crystal  space group  case  functional  remark  result
orthorhombic Co2FeWSb2  Pmma  -  GGA-PBEsol  -  a-axis lattice constant 5.299 Å; b 4.317 Å; c 7.524 Å
cubic In5CuO8  F-43m  neutral vacant In site (6-fold site), supercell size: 28 atoms  r²SCAN+rVV10  doubtful  electronic density of states near the Fermi level (within about 0.4 eV) 0.363 states/eV per atom
hexagonal NiCo  P-6m2  (11-20) face, t_film = 8.6 Å  r2SCAN meta-GGA  -  electronic density of states near the Fermi level (within about 0.2 eV) 0.959 states/eV per atom; spin polarization ratio near the Fermi energy -77.57 %; maximum atom-resolved spin moment 2.093 μ_B
cubic Si5C3  P-43m  neutral vacant Si site (next to 4 Si), supercell of 32 atoms, under silicon-rich conditions  r2SCAN meta-GGA  doubtful  formation enthalpy 2.04 eV
trigonal Ge3Si2C  P3m1  -  GGA-PBE  -  electronic density of states near the Fermi level (within about 0.4 eV) 0.088 states/eV per atom
rhombohedral ordered Sc0.25In0.25Al0.5N  R-3m  (11-20) face, t_film = 7.7 Å  rev-vdW-DF2  -  workfunction 4.57 eV
Ru3Ag  P4/mmm  (110) surface, 7.6 Å film  PW91  doubtful: it includes the strain energy of another functional's geometry  surface energy γ 2.01 J/m^2
rhombohedral MoZrLiNaO6  R3  -  GGA-PBE  -  me* 1.62 m₀